Computed values

## alpha-alumina (R-3c), substitutional yttrium impurity at the aluminum site paired with a substitutional fluorine impurity at the oxygen site, lowest-energy configuration for each charge state
HSE06 results
remark: not checked against measurements
relaxation volume in charge state -1 with the Fermi level at the valence band maximum: 18.7 Å³
relaxation volume in charge state -1 with the Fermi level at the conduction band minimum: 10.5 Å³
sensitivity of the defect formation energy to biaxial tensile strain in the (001) plane, charge state -1, electron chemical potential at the VBM: -724 meV/%
lowest slope of formation energy vs. tensile strain among defect orientations, uniaxial stress along [100], charge -1, Fermi level at the valence band maximum: -297 meV/%
max ∂E_form/∂ε for [100] uniaxial stress, tension positive, maximum taken over orientations, charge state q = -1, ε_F = VBM: -185 meV/%

## MoS2/Al2Se3 heterobilayer with polar α-In2Se3-type Al2Se3, 2×2/√3×√3 interface, twist θ = 30°, polar sheet strained to commensurability, its P away from MoS2, contact on its CN = 6 side
rev-vdW-DF2 results
remark: not checked against measurements; sensitive to the choice of valence shells
binding energy between the layers: 16.81 meV Å⁻²
interlayer spacing d (between the facing atomic planes): 3.380 Å